compound	symmetry	theory	electron effective mass for density of states calculations [mₑ]	effective density of states for electrons at room temperature [cm^-3]	energy of the next same-spin conduction band above the lowest conduction band [eV]	E$_{CBM}$(opposite spin) − E$_{CBM}$ [eV]	m$_h$* [mₑ]	density of states effective mass of holes [mₑ]
Mg$_2$ScNpN$_4$	P2/m	r²SCAN	1.9	6.4e+19	0.13	0.33	6.1	5.6